Computed values

| Formula | Space group | Functional | Result |
|---|---|---|---|
| Mg3La3PdAu2 | P-62m | PBEsol | N(E) within ~0.2 eV of EF 0.873 states/eV per atom; isotropic shear modulus μ (Hill approximation) 19.45 GPa; Hill-averaged Young's modulus 53.07 GPa; elastic tensor component C11 85.94 GPa; elastic tensor component C12 44.11 GPa; elastic tensor component C13 62.60 GPa |
| Au5CaGe2 | Immm | r²SCAN+SOC | N(E) within ~0.4 eV of EF 0.316 states/eV per atom |